When HfIr2Si (Cmcm) is calculated with DFT-r2SCAN, the E_form is -1.00 eV/atom. When NiSO4 (nickelous sulfate) (Cmcm) is calculated with r²SCAN+U, the net magnetization is 0.00 Bohr magnetons per atom. When the (100) surface of Nb5Si4 (P41212) is calculated with DFT-r2SCAN, the workfunction is 4.35 eV. When an interstitial fluorine atom (F_i) in O6RhSc3 (R-3) is calculated with r²SCAN, against HSE06's band edges, the acceptor level above the VBM is 0.81 eV and the distance of the deepest charge transition level from the closer band edge is 0.81 eV. We ran the study of a defect (r²SCAN, against HSE06's band edges) on Au on In's site in InAlP2 (P-4m2) and found that its defect formation energy at mid-gap under the most favorable growth conditions is 1.50 eV. When B2Ru3Y (P6/mmm) is calculated with r²SCAN+rVV10, the rigidity modulus is 114 GPa and the Young's modulus (Y) is 297 GPa. When Nb2PdTe6 (C2/m) is calculated with vdW-DF3-opt2, the net magnetization is 0.00 Bohr magnetons per atom. We ran DFT-r2SCAN on Ca2Ni12Si7 (P-6) and found that its theoretical density is 6.15 g/cc, its E_compound − E_competing phases is 24 meV/atom, its cohesive energy per atom is 4.98 eV/atom and its density of states at the Fermi level is 0.57 per eV per atom. We ran DFT-r2SCAN on Cd2GeN4Sn (Pmn2_1) and found that its E_form is 0.04 eV/atom. When Ga4SnSb2Te (I-42m) is calculated with DFT-HSE06, the theoretical energy gap is 0.68 eV. When Y5Ge2Sb2 (Cmce) (no spin) is calculated with DFT-r2SCAN, the mean atomic volume is 26.6 Å³ per atom. When RbCuTe3 (P-1) is calculated with DFT-r2SCAN, the theoretical energy gap is 0.41 eV. We ran r²SCAN+rVV10 on a (100)-oriented surface of Bi2Ti4Zn (I4/mcm) and found that its γ_surf is 1.43 J m-2. We ran DFT-r2SCAN on RuTm3Zn2 (P-3m1) and found that its theoretical density is 10.17 g/cc, its E_compound − E_competing phases is 5 meV/atom and its density of states at the Fermi level is 0.45 per eV per atom. When CrO6SbZr (P4_2nm) is calculated with DFT-HSE06, the net magnetization is 0.00 Bohr magnetons per atom. We ran r²SCAN+rVV10 on the (311) surface of AuSi (Pnma) and found that its workfunction is 4.89 eV.